Simulation summary

Crystal	Space group	System	Theory	Strain normal to the (11-20) plane [%]
Pd₂Co₃Ni₂	R3m, rhombohedral	(112̄0) plane strained biaxially by -1%	GGA-PBEsol	0.792
ordered Cd₀.₁₂₅Zn₀.₈₇₅O	P3m1, trigonal	(112̄0) plane strained biaxially by +2%	HSE	-2.047
Ti₃Si₅C₈	P3m1, trigonal	(112̄0) plane strained biaxially by +1%	HSE	-0.517
WNi₃	P6₃/mmc, hexagonal	(112̄0) plane strained biaxially by +3.6%	r²SCAN	-2.472
CoPtNi	P3m1	+3% biaxial strain in the (11-20) plane	GGA-PBEsol	-1.734
Sc₂SbSe	R3̄m, rhombohedral	(112̄0) plane strained biaxially by -1.2%	r²SCAN	0.880
ordered Mg₀.₂₅Hg₀.₇₅S	R3m, rhombohedral	(112̄0) plane strained biaxially by +3%	r²SCAN	-2.954
ordered Cd₀.₆₂₅Hg₀.₃₇₅S	P3m1, trigonal	(112̄0) plane strained biaxially by +0.8%	r²SCAN	-0.917
MgHg₇S₄Se₄	P3m1, trigonal	(112̄0) plane strained biaxially by -1.2%	r²SCAN	1.456
MnFeCo₄Ga₂	R3m, rhombohedral	(112̄0) plane strained biaxially by +1.2%	GGA-PBEsol	-0.823
Ga₄AlBAs₆	P3m1, trigonal	(112̄0) plane strained biaxially by -1%	HSE	0.554
Ti₅Al₂C₃ MAX phase	-	(112̄0) plane strained biaxially by +2%	r²SCAN	-0.732
niobium monotelluride	P6₃/mmc, hexagonal	(112̄0) plane strained biaxially by +2%	r²SCAN	-2.038
MgAu₂Ga	P6₃/mmc, hexagonal	(112̄0) plane strained biaxially by +1.5%	r²SCAN	-1.454
AuNi2InSn4	P-3m1	-0.5% biaxial strain in the (11-20) plane	r²SCAN	0.469
TaNbN2	P-3m1	+1.5% biaxial strain in the (11-20) plane	r²SCAN	-1.135
barium tetragermanate	P321, trigonal	(112̄0) plane strained biaxially by +0.8%	r²SCAN	-0.670
Mg₂Hg₆S₅Se₃	P3m1, trigonal	(112̄0) plane strained biaxially by +1.2%	r²SCAN	-1.374
InGaZnO4	R3m	+1.5% biaxial strain in the (11-20) plane	r²SCAN	-1.485
Cu3Sn	P63/mmc	-2.4% biaxial strain in the (11-20) plane	r²SCAN	3.085
RaMoF6	R-3m	+2% biaxial strain in the (11-20) plane	r²SCAN	-1.433
Al2TeO6	P-31m	+1.5% biaxial strain in the (11-20) plane	HSE	-0.939
BiNi2GaO6	R3	-2.4% biaxial strain in the (11-20) plane	HSE	2.030
hexagonal strontium nickelate	P6₃/mmc, hexagonal	(112̄0) plane strained biaxially by +2.4%	HSE	-1.160